Computed values

Task: estimate the rVV10 result for a neutral Sb vacancy (next to 2 Se and 4 Te) in a sheet of Sb2SeTe2 (20-atom cell) (remark: doubtful).
Answer: vacuum work function 5.04 eV

Q: What does GGA-PBEsol give for Ru4Pt2CoNiAl8 (space group I4/mmm)?
A: The volume is 13.1 Å³ per atom.

Task: estimate the HSE result for LaO3 (space group #63) (remark: doubtful).
Answer: calculated minimum vertical band gap 0.547 eV

Task: estimate the HSE result for the (110) surface of ScTiPd2 (space group P4/mmm) (6.7 Å film).
Answer: vacuum work function 3.76 eV

Q: What does TASK give for the ordered Ga0.4Al0.6As0.4Sb0.6 (11-20) surface (space group #160) (8.4 Å thick film)?
A: The calculated minimum vertical band gap is 1.944 eV.

Q: What does r2SCAN+D3(BJ) give for a neutral I-on-Mg antisite defect (I_Mg) in Mg2VI6 (space group #162) (27-atom supercell)?
A: The mean outward relaxation of the nearest neighbours around the defect is 0.324 angstrom and the maximum atomic displacement in the host lattice is 0.333 angstrom.

Q: What does HISS give for Ta3AsP2 (space group #187)?
A: The calculated band-gap energy is 0.00 eV.

Task: estimate the r²SCAN result for the Ca2YAu2AgIn3 (010) surface (space group #38) (20.3 Å thick film).
Answer: avg. NN distance rNN 2.925 angstrom, film thickness measured between the outermost atomic centers 18.97 angstrom and minimum nearest-neighbour distance 2.824 angstrom

Q: What does r²SCAN give for Bi substituting for Ta in L12 TaIr3 (space group Pm-3m) (1 in 8)?
A: The unit-cell parameter a is 3.915 angstrom, the average distance from the dopant site to its 12 nearest neighbors is 2.841 angstrom and the per-atom volume change ΔV/V0 is 1.304 %.

Q: What does PET-OMat-S (machine-learned potential) give for Pt substituting for Be in zinc-blende BeSe (space group F-43m) (1 in 27)?
A: The substitutional energy is 3.30 eV.

Q: What does GGA-PBEsol give for the (11-20) surface of TaNb2C2 (space group R-3m) (7.8 Å film)?
A: The specific surface energy is 3.48 J m⁻².

Task: estimate the SOGGA result for CoB (space group I41/amd).
Answer: D(E) averaged from about 0.2 eV below to about 0.2 eV above EF 0.724 states/eV per atom

Q: What does MACE-MPA-0+D3(BJ) (machine-learned potential) give for HfSnPtS6 (space group Cm)?
A: The volume is 20.7 Å³ per atom.

Task: estimate the GGA-PBEsol result for the (001) surface of NbMo2 (space group I4/mmm) (14.3 Å film).
Answer: vacuum work function 3.98 eV

Task: estimate the GGA-PBEsol result for the ordered Sr0.5Ca0.5Si2 (11-20) surface (space group #164) (3.9 Å thick film).
Answer: specific surface energy 0.88 J m⁻²

Task: estimate the OFR2 result for a neutral Se-on-Pb antisite in PbCd3SSe3 (space group Pmm2) (32-atom cell, from the pure elements) (remark: doubtful: it includes the strain energy of another functional's geometry).
Answer: formation enthalpy 1.40 eV

Task: estimate the r²SCAN result for Hf3ZrIr4Sb4 (space group P-42m).
Answer: density 12.15 g/cm3, avg. NN distance rNN 2.741 angstrom, unit-cell parameter a 6.424 angstrom, cell parameter along the c axis 6.237 angstrom, mean Hf–neighbor distance (4 nearest neighbors) 2.752 angstrom and mean Zr–neighbor distance (4 nearest neighbors) 2.712 angstrom

Q: What does HSE give for the Y3PtIn3Sn2 (10-10) surface (space group #189) (13.0 Å thick film) (remark: doubtful: it includes the strain energy of another functional's geometry)?
A: The specific surface energy is 0.67 J m⁻².

Q: What does r²SCAN give for Ti3MoCo2Si3 (space group #38)?
A: The ΔEf is -0.71 eV/atom.

Task: estimate the PET-OMAD-S (machine-learned potential) result for an I dopant on a Te site (I_Te) in Sb3Te2 (space group #166) (site fraction 1/26) (remark: doubtful: it relaxed to a cell whose proportions differ from the given one's by over 8%).
Answer: substitutional energy -0.39 eV

Q: What does r²SCAN give for FeMnCo2Ni8 (space group #162)?
A: The D(E) averaged from about 0.4 eV below to about 0.4 eV above EF is 0.898 states/eV per atom, the spin polarization P close to the Fermi level is -66.69 %, the Hill shear modulus is 77.80 GPa, the Hill-averaged Young's modulus is 206.8 GPa, the C11 is 311.3 GPa and the C12 is 175.3 GPa.

Q: What does r²SCAN give for the Sn3SeTe2 (11-20) surface (space group #164) (4.4 Å thick film)?
A: The valence band maximum below the vacuum level is 4.88 eV.

Task: estimate the GGA-PBEsol result for a Zr dopant on a Ti site (Zr_Ti) (14-fold site) in Ti3SiC (space group #63) (site fraction 1/18).
Answer: unit-cell parameter a 3.133 angstrom, length of lattice vector b 10.35 angstrom, cell parameter along the c axis 8.281 angstrom, average distance from the dopant site to its 2 nearest neighbors 2.210 angstrom and per-atom volume change ΔV/V0 1.479 %

Q: What does GGA-PBEsol give for a film with its surfaces parallel to the (110) planes of La3Zn2Al (thickness ≈ 13 Å, Ga substituted for the outermost Al)?
A: The avg. NN distance rNN is 3.130 angstrom, the z_max − z_min of the atomic positions is 10.40 angstrom and the nearest-neighbour distance from a substitution site to the rest of the slab is 3.171 angstrom.